Computed values

- GaSb (#216), PKA on the Sb sublattice, 144-atom simulation box at 0 K, individual trajectory at recoil energy 17.2 eV, 4 bonded Ga neighbours, impulse along [-0.08 -1 -0.75] at 33° to the direction towards one of them, Sb atom 4.3 Å forward along the recoil axis and 0.7 Å off it: PBEsol on r2SCAN geometries (remark: not checked against measurements) total formation energy of the relaxed residual defects 2.85 eV
- BN (#216), PKA on the B sublattice, 184-atom simulation box at 0 K, individual trajectory at recoil energy 51.4 eV, 4 bonded N neighbours, impulse along [1 1 0.17] at 28° to the direction towards one of them, B atom 2.5 Å forward along the recoil axis and 0.3 Å off it: PBEsol on r2SCAN geometries (remark: not checked against measurements) total formation energy of the relaxed residual defects 14.05 eV
- Si<sub>2</sub>N<sub>2</sub>O, PKA on the Si sublattice, sinoite structure, axes c < b < a, bonded to 3 N and 1 O, 200-atom cell at 0 K, recoil about 3° off [010] and 31° from pointing at a bonded neighbour, passing 0.9 Å from the N atom 1.5 Å ahead, single trajectory at 51.4 eV: PBEsol on r2SCAN geometries (remark: not checked against measurements) total formation energy of the relaxed residual defects 13.03 eV
- Sb2Te3, recoiling Te atom, tetradymite structure, bonded to 6 Sb, 140-atom cell at 0 K, at r2SCAN+rVV10's lattice, kicked along [0.66 -1 0.34 -0.02], 48° from pointing at a bonded neighbour, on a line that passes 0.9 Å from the Te atom 4.2 Å ahead, one trajectory after a recoil of 15.7 eV: HSE06 on r2SCAN geometries (remark: not checked against measurements) total formation energy of the relaxed residual defects 2.98 eV
- AlF<sub>3</sub>, PKA on the Al sublattice, α-AlF<sub>3</sub> structure, struck atom bonded to 6 F, 176-atom cell, T = 0 K, recoil about 3° off [11-20] and 38° off the nearest bond vector, passing 0.2 Å from the Al atom 4.8 Å ahead, one 61.6 eV recoil run: RPBE on r2SCAN geometries (remark: not checked against measurements) total formation energy of the relaxed residual defects 10.84 eV
- SiO<sub>2</sub>, PKA on the Si sublattice, 180-atom α-quartz-type supercell at 0 K, 35.7 eV transferred to a primary knock-on atom with 4 bonded O neighbors, impulse tilted approx. 3° from [10-10] and 50° from the direction toward one of them, O atom at forward distance 4.0 Å and perpendicular distance 1.0 Å, individual trajectory: HSE06 on r2SCAN geometries (remark: not checked against measurements) total formation energy of the relaxed residual defects 6.75 eV
- SiC (#186), PKA on the C sublattice, 4H polytype, PKA on one of the inequivalent sites, coordinated by 4 Si, 192-atom supercell at 0 K, recoil direction about 3° from [10-10] and 59° from the direction to a bonded neighbor, impact parameter 0.7 Å with the Si atom 3.5 Å ahead: r2SCAN molecular dynamics (remark: not checked against measurements) stored energy of the relaxed damage for a recoil energy of 35.7 eV 11.59 eV
- MoS<sub>2</sub>, PKA on the Mo sublattice, 2H polytype, 6-fold S-coordinated, 150-atom supercell at 0 K, r2SCAN+rVV10 lattice constants, recoil along [1 -0.71 -0.29 -0.73], 24° from the nearest bond direction, impact parameter 1.0 Å to the S atom 2.2 Å ahead, single trajectory at a 20.6 eV recoil: HSE06 on r2SCAN geometries (remark: not checked against measurements; run without spin, though a magnetic state lies lower) total formation energy of the relaxed residual defects 9.37 eV
- InP (#216), PKA on the P sublattice, 144-atom simulation box at 0 K, individual trajectory at recoil energy 15.7 eV, 4 bonded In neighbours, impulse along [-0.08 -1 -0.75] at 33° to the direction towards one of them, P atom 4.1 Å forward along the recoil axis and 0.7 Å off it: HSE06 on r2SCAN geometries (remark: not checked against measurements) total formation energy of the relaxed residual defects 3.84 eV
- GaN (#186), PKA on the N sublattice, hexagonal wurtzite lattice, struck atom bound to 4 gallium atoms, cell of 192 atoms at 0 K, a single 20.6 eV recoil in the [0.19 0.81 -1 0.17] direction, 14° from heading straight for a bonded atom, initial line of flight missing the gallium atom 1.9 Å ahead by 0.5 Å: RPBE on r2SCAN geometries (remark: not checked against measurements) total formation energy of the relaxed residual defects 5.99 eV
- AlAs (#216), PKA on the As sublattice, PKA bonded to 4 Al, 144-atom supercell, 0 K, recoil along [-0.08 -1 -0.75], 33° from the direction to a bonded neighbor, impact parameter 0.6 Å relative to the As atom 4.0 Å ahead: r2SCAN molecular dynamics (remark: not checked against measurements) stored energy of the relaxed damage for a recoil energy of 46.9 eV 12.76 eV, stored energy of the relaxed damage for a recoil energy of 51.4 eV 7.84 eV
- AlSb (F-43m), recoiling Al atom, bonded to 4 Sb, 144-atom cell at 0 K, kicked along [-1 -0.72 0.65], 11° from pointing at a bonded neighbour, on a line that passes 0.5 Å from the Sb atom 2.6 Å ahead, one trajectory after a recoil of 18.8 eV: PBEsol on r2SCAN geometries (remark: not checked against measurements; run without spin, though a magnetic state lies lower) total formation energy of the relaxed residual defects 3.49 eV
- ZnGaInO<sub>4</sub>, PKA on the O sublattice, Ga/Zn-ordered layered cell with b shortest and c longest, coordinated by 3 In and 1 Zn, 182-atom cell, 0 K, kick tilted about 3° from [100], 60° off the closest bond direction, missing the In atom 3.9 Å downrange by 0.9 Å, one MD trajectory at 14.3 eV recoil energy: HSE06 on r2SCAN geometries (remark: not checked against measurements; may depend on the k-points and the cell's size) total formation energy of the relaxed residual defects 6.33 eV